Calculated properties

1. InGaZnO4 (amorphous, low density, 4.75 g/cm³), Zn atom (bonded to 4 O; 2.58 Å from the defect) at interstitial H (charge +1; as a hydroxyl; nearest metals Zn at 2.5 Å, Ga at 2.6 Å, Zn at 2.6 Å, In at 2.6 Å and In at 2.8 Å): HSE06 on r²SCAN geometries (remark: such values missed their lab check; a learned potential made the glass; the sign means little, as η is near 1) quadrupole coupling C_Q of ⁶⁷Zn 15.6 MHz